Be$_{2}$ZnHgS$_{4}$ in P$\bar{4}$2m; PET-OMat-S (machine-learned potential); atomic volume: 18.6 Å^3/atom
Pb$_{3}$ZnSnTe$_{5}$ in R3m; DFT-r2SCAN; formation enthalpy: -0.38 eV/atom
Ti$_{2}$TaMo$_{2}$ in R$\bar{3}$m; DFT-HSE06; calculated E$_{g}$: 0.00 eV
CsNaZnO$_{2}$ in C2/c; r²SCAN+D3(BJ)-ATM; static dielectric constant κ: 10.6
Li3Cl2At in Imm2, +2.4% biaxial strain in the (001) plane; DFT-HSE06; calculated E$_{g}$: 4.32 eV
Fr$_{2}$MnI$_{2}$Cl$_{4}$ in I4/mmm, +1% (001) biaxial strain, out-of-plane dimension fixed; HSEsol; largest single-site spin moment (m$_{max}$): 3.664 μB; ΔE vs. the undeformed cell: -36.91 meV per atom; average in-plane stress (tensile positive): 0.332 GPa
cubic barium zirconate, uniaxial [001] strain of -1%; QSGW; calculated E$_{g}$^dir: 5.945 eV; vs experiment: unstrained BaZrO3 (cubic perovskite, Pm-3m): smallest direct gap 5.3 eV (Gamma-Gamma)
Ga4PAs2Sb in Amm2; DFT-PBEsol; frequency of the lowest Γ-point optical mode (negative values denote imaginary frequencies): 43.74 1/cm; average lattice thermal conductivity at 300 K: 19.27 W m-1 K-1; Tr(κ$_{L}$)/3 at 300 K with zero isotopic mass variance: 19.61 W m-1 K-1
BePbSb$_{2}$ in I$\bar{4}$2d; PET-OMAD-S (machine-learned potential); atomic volume: 28.6 Å^3/atom
HfZn$_{3}$ in Pm$\bar{3}$m; PET-OMAD-S (machine-learned potential) (remark: without LO-TO splitting); highest-frequency Γ mode without LO–TO splitting: 165 1/cm
AuCaSb in F-43m; vdW-DF-cx; DOS within ~0.4 eV of E$_{F}$: 0.086 states/eV per atom
WPd$_{3}$ in P6$_{3}$/mmc; BEEF-vdW (remark: without LO-TO splitting); highest-frequency Γ mode without LO–TO splitting: 226 1/cm
Cd$_{4}$ZnSTe$_{4}$ in R3m, -1.5% (11$\bar{2}$0) biaxial strain, out-of-plane dimension fixed; DFT-r2SCAN; ΔE vs. the undeformed cell: 4.752 meV per atom; average in-plane stress (tensile positive): -1.645 GPa
SnCdS$_{2}$ in P$\bar{3}$m1; DFT-PBEsol; K$_{0}$: 70 GPa
Zr$_{2}$TaNbGe$_{2}$ in Immm, +3% (001) biaxial strain, out-of-plane dimension fixed; DFT-HSE06; calculated E$_{g}$: 0.00 eV
BaAu$_{2}$Ga$_{2}$ in I4/mmm; HSE12; atomic volume: 23.5 Å^3/atom